* Cs<sub>2</sub>F<sub>6</sub>NaRh (Fm-3m, #225), under biaxial strain of +1.5% in the (001) plane: HSE06 calculated energy band gap 4.4 eV
* KCsMg2As2 (P4mm): PBEsol single-crystal elastic constant C13 12.43 GPa, single-crystal elastic constant C33 23.69 GPa, single-crystal elastic constant C44 9.57 GPa, ν (Hill average) 0.220, longitudinal sound speed in the polycrystalline material 3.425 km s⁻¹, aggregate shear-wave velocity V$_{S}$ 2.051 km s⁻¹
* RbAg$_{2}$H$_{2}$F (I4/mmm, #139): PBEsol calculated minimum direct band gap 0.926 eV
* ScInZnSe$_{3}$ (Cmcm, #63), -1% (010) biaxial strain: HSE06 average volume per atom 25 A^3/atom